{"compound": "CaHf6Li18Mg2N24Zr6", "space_group": "C2/m", "method": "r2SCAN", "mean atomic volume [Å3/atom]": 10.7}
{"compound": "BiHoRh", "space_group": "P-62m", "method": "r2SCAN", "mean atomic volume [Å3/atom]": 21.9}
{"compound": "CeO4Th", "space_group": "I4_1/amd", "method": "HSE06", "calculated energy band gap [eV]": 3.60}
{"compound": "Mg2Ag3Ga", "space_group": "Cmmm", "method": "r2SCAN", "mean atomic volume [Å3/atom]": 17.5}
{"compound": "As3CuMg2Sr2(0001) surface", "space_group": "P6_3/mmc", "method": "r2SCAN+rVV10", "surface energy [J m-2]": 0.82}
{"compound": "NaZr8Al2Bi4N4", "space_group": "Pm", "method": "r2SCAN", "density [g/cm^3]": 7.41, "atomisation energy per atom [eV per atom]": 5.32, "DOS at the Fermi level [per eV per atom]": 0.414}
{"compound": "KZr2O2N", "space_group": "P63mc", "method": "PBEsol", "bulk modulus K [GPa]": 146}
{"compound": "O9Rh2Te3", "space_group": "P6_3/m", "method": "r2SCAN", "density [g/cm^3]": 5.63, "energy above the lowest-energy combination of other phases [meV/atom]": 82, "atomisation energy per atom [eV per atom]": 4.01}
{"compound": "AgBa4Mo5O20", "space_group": "P-1", "method": "r2SCAN+U", "site magnetic moment (max.) [Bohr magnetons]": 0.42, "μ_0M [T]": 0.00, "ferromagnetic stabilization energy relative to the lowest competing magnetic order [meV per magnetic atom]": -16}
{"compound": "C13Si11", "space_group": "Cm", "system": "ion: Cu, by: interstitial, directions: 1", "method": "HSE06 (on a learned potential's structures, which DFT didn't relax again where its forces were small, with any size correction from that potential's own relaxations, and in HSE06's lattice)", "remark": "here with no correction for the supercell's size", "HSE06 migration barrier of interstitial Cu along the lowest-energy path [eV]": 1.80}
{"compound": "Ca6KO8", "space_group": "P4/nmm", "method": "r2SCAN+U", "density [g/cm^3]": 3.20, "energy above the lowest-energy combination of other phases [meV/atom]": 60, "DOS at the Fermi level [per eV per atom]": 0.21}
{"compound": "LiLuO2", "space_group": "I4_1/amd", "method": "r2SCAN", "optical dielectric constant calculated with r2SCAN": 3.65}